LaIr₂GeSi (100) [I4mm] (8.3 Å thick film) was studied in r2SCAN+SOC (remark: doubtful: it includes the strain energy of another functional's geometry), where its surface energy equals 1.6 J/m^2.
Within r2SCAN, the (110) surface of Cu2HfSe2Te [C2/m] (11.5 Å film) is found to have a surface energy of 0.5 J/m^2.
AuAg₂S₂ (101) [I4/mmm] (7.2 Å thick film) was studied in MACE-MPA-0 (machine-learned potential), where its surface energy equals 0.2 J/m^2.
Within r2SCAN+SOC, LiRaAgAs₂ (100) [I4̄m2] (6.9 Å thick film) is found to have a surface energy of 0.7 J/m^2.